* ordered MnSe₀.₅S₀.₅ (No. 51): r²SCAN modulus of rigidity (G) 13 GPa, Young modulus 31 GPa